First-principles data

[r2SCAN+rVV10] Ru(10-10) surface carrying 2.2 adsorbed hydrogen atoms per nm², with no termination before adsorption, surface unit cell of 0.92 nm² (remark: its electronic state is in doubt; r2SCAN+rVV10's magnetism here may be an artefact; this method missed its lab check on level shifts): E_vac − EF = 5.05 eV, shift in work function (ΔΦ) caused by the surface modification = 0.19 eV